- extra F atom at an interstitial site in an amorphous HfO2 stack between TiN(001) electrodes, O-enriched by 5.2 per nm², within the electrode, d = 2.3 Å from interface 1, 8.6×10¹³ cm^-2: HSE06 (remark: one site in one model; the defect moves or rebonds away from this site; only metastable here; includes a wider rearrangement of the stack; not checked against measurements) formation energy at the electrode's Fermi level (against F2 molecules) 1.36 eV